Computed values

| Formula | Symmetry | Case | Theory | Result |
|---|---|---|---|---|
| BaSe2 | C2/c | - | DFT (PBE) | electron effective mass 0.15 mₑ |
| B1 CaTe | - | (110) facet, 6.7 Å film | DFT (LDA) | surface energy γ 0.89 J/m2 |